DFT results

compound & case & functional & remark & XPS chemical shift ΔEb of the In 3d level relative to its mean in the defect-free film [eV] \\
\hline
non-crystalline InGaZnO₄ & In atom (with a share of the trapped electrons; neighbours O at 2.14 and 2.33 Å; nearest metal Zn at 3.24 Å; 2.86 Å from the defect) at interstitial H (charge -1; as a hydroxyl; nearest metals Ga at 2.3 Å, In at 2.8 Å, In at 2.9 Å, In at 3.2 Å and In at 3.3 Å) & r2SCAN ΔSCF & not checked against measurements; a learned potential made the glass; it may ionize in a larger cell; metals trap two of the electrons, and in HSE06 such forms are almost never as stable as charge +1; without the cell's charged background, about 0.2 eV higher per unit of positive charge & -0.74 \\